Simulation summary

Formula; System; Functional; Remark; Result
m-zirconium dioxide; Sc-N pair (Sc_Zr–N_O), in its lowest form at each charge; r2SCAN meta-GGA; "the pair may not be bound; not checked against measurements"; "relaxation volume (charge -2, Fermi level at the valence band top) 5.0 Å³; relaxation volume (charge -2, Fermi level at the conduction band bottom) 4.7 Å³; slope of the formation energy with tensile biaxial strain in the (001) plane (charge -2, Fermi level at the valence band top) -91 meV/%; slope of the formation energy with tensile strain under uniaxial stress along [100] (charge -2, Fermi level at the valence band top) -102 meV/%"
tetragonal ZrO₂:Ca,Ta (P42/nmc, 6.25% Ca and 12.5% Ta relative to all cations); stress-free, one quasi-random Zr26Ta4Ca2O64 cell; DFT (PBEsol); "the same calculation in r2SCAN+rVV10 missed its lab check; the cell is held, and may deform if free; linear only in small fields; functionals disagree widely"; "mean static permittivity (at fixed strain) 63.0; lowest principal static permittivity (at fixed strain) 22.9; middle principal static permittivity (at fixed strain) 68.9; highest principal static permittivity (at fixed strain) 97.1"
m-hafnia; Cu-Sn pair (Cuᵢ–Sn_Hf), charge +2, spin 1/2, about C1 symmetry; r2SCAN on HSE06 geometries; -; "net spin on all the Cu atoms 0.58 electrons; net spin on all the Hf atoms -0.01 electrons; net spin on all the O atoms 0.43 electrons; net spin on all the Sn atoms 0.00 electrons"
α-cristobalite SiO₂(101) surface with 4.9 single silanol groups per nm²; "O atom (in C6H15O6Si; bonded to 2 O) of the adsorbed product of the step O-Si(OEt)3* + O3 → O-Si(OEt)2(OCHMe-OOOH)* (earlier: Si(OEt)4 binds at O-H and loses OEt as EtOH), coverage 0.61 per nm²"; r2SCAN ΔSCF on r2SCAN+rVV10 geometries; "its lab check passed, but had no case like this; the product may have lower forms"; initial-state part of the O 1s shift (relative to the substrate's own line) 3.35 eV